First-principles data

When AlSb [F-43m] is calculated with r2SCAN, the electronic part of the relative permittivity at the r²SCAN level is 10.15. In the lab, it shows an electronic permittivity of 10.24 (zincblende, from refractive index). We ran r2SCAN+U on Sr2MnMoO6 [P21/c, No. 14] and found that its modulus of rigidity is 63 GPa and its elastic modulus (E) is 164 GPa. When Ti3NbIn2N2 [P3m1, No. 156] is calculated with r2SCAN, the cell volume per atom is 14.6 A^3/atom. When Zn3Al2S6 [R3, No. 146] is calculated with r2SCAN, the lowest mode Grüneisen parameter among Γ-point phonons above 50 cm⁻¹ is -0.20, the mode Grüneisen parameter γi for the highest zone-centre optical mode is 0.61, the pressure coefficient dν/dP of the highest optical mode at Γ is 5.02 cm⁻¹ per GPa, the maximum zone-center phonon frequency without the nonanalytic correction is 441 cm-1, the pressure-induced shift rate of the highest-frequency Raman peak is 5.02 cm⁻¹ per GPa and the bulk modulus under hydrostatic pressure is 53 GPa.